Simulation summary

At the r2SCAN level, a sheet of GeSb2S4 (on the lattice of GeSb2Se4) (remark: doubtful) shows an electronic DOS in a window of about ±0.2 eV centered on the Fermi energy of 0.099 states/eV per atom.